## α-cristobalite SiO2 (101) with silanol number αOH = 4.9 nm⁻² (single silanols), surface O atom (bonded to Si, and to W of the adsorbate; 0.3 Å below the adsorbate-free surface's top heavy atom) beside the adsorbed product of the step O-WCl4* + AlHMe2 → O-WHCl3* + AlMe2Cl (earlier: WCl5 binds at O-H and loses Cl as HCl), θ = 0.61 nm⁻²
r2SCAN+rVV10 results
remark: the product may have lower forms
interatomic distance between bonded O and Si atoms: 1.66 Å
O–W(ads) bond length: 1.85 Å